When interstitial H near the interfaces of the Hf0.5Zr0.5O2/SiO2 stack on Si(001) (1.3 Å into the amorphous SiO2 from interface 1, the upper (001) face of Si against SiO2, bonded to 1 Si at charge +1, bonded to 1 Si at charge -1) is calculated with r2SCAN meta-GGA (remark: one site in one model; its rebonding leaves an atom further out short of a bond; not converged with the cell's size; its depth differs with its charge; the same calculation in HSE06 missed its lab check), the (0/-1) charge transition level above the Si VBM is 0.36 eV.
We ran TASK on an interstitial C atom close to the interface between SiO2 and Si(001) (model no. 2) (1.3 Å into the Si from interface 1, bonded to 3 Si at charge +1, bonded to 3 Si at charge -2) (remark: one site in one model; one charge is only metastable; the same calculation in HSE06 missed its lab check) and found that its (0/-1) charge transition level above the Si VBM is 1.16 eV.